Computed values

* Mg7Au2In (space group I4/mmm): r²SCAN+rVV10 B0 56 GPa
* Zr4FeCo intermetallic (space group I422): r2SCAN B0 110 GPa
* rubidium silver zirconium sulfide (RbAgZrS3) (space group P21/m): r²SCAN+rVV10 B0 38 GPa
* CaGe3Se4 (space group Pm): r²SCAN+rVV10 B0 40 GPa